Computed values

According to optB88-vdW//rev-vdW-DF2, the reaction SiH(CH3)3* → Si(CH3)3* + H* on Mo(110) precovered with 7.1 CH3 per nm² (1.12 nm² cell) (remark: the same calculation in rev-vdW-DF2 missed its lab check on clean surfaces' barriers; any barrier to entering the layer is left out) has an energy of the transition state relative to the gas-phase reactant of 0.17 eV.
At the optB88-vdW//rev-vdW-DF2 level, the decomposition of surface-bound CH3CH2OH to surface-bound CH3CH2O and H on Ru(0001) with 9.8 coadsorbed CO per nm² (lateral cell area: 1.02 nm²) (remark: the same calculation in rev-vdW-DF2 missed its lab check on clean surfaces' barriers; the barrier may be too high, as the path starts above the reactants' lowest state; any barrier to entering the layer is left out) shows an energy of the transition state relative to the gas-phase reactant of -0.07 eV.
According to RPBE//rev-vdW-DF2, the reaction Ir(EtCp)(CO)2* → Ir(cyclo[C(CHCH3)CHCHCHCH])(CO)2* + H* on Ir(111) precovered with 1.9 (EtCp) per nm² (lateral cell area: 1.61 nm²) has an energy of the transition state relative to the gas-phase reactant of 0.63 eV and an energy of the transition state less that on the clean surface, both relative to the gas of 1.10 eV.
At the RPBE//rev-vdW-DF2 level, formation of cyclo[CH2CH2CH2CH2CH2CH]* and H* from cyclo[CH2CH2CH2CH2CH2CH2]* on the Rh(100) facet shows an energy of the transition state relative to the gas-phase reactant of 1.03 eV.
According to r²SCAN+rVV10//rev-vdW-DF2, Br loss from MoBr4* to form MoBr3* and Br* on the Si-terminated (112) facet of tetragonal-phase MoSi2 already carrying 16.9 Si adatoms per nm² (lateral cell area: 1.24 nm²) (remark: the same calculation in rev-vdW-DF2 missed its lab check on clean surfaces' barriers; the layer has a lower arrangement that the search missed; the saddle has no imaginary mode on a rigid slab; the surface itself rearranges; counts from the reactant's rearranged layer) has an energy of the transition state relative to the gas-phase reactant of -3.01 eV.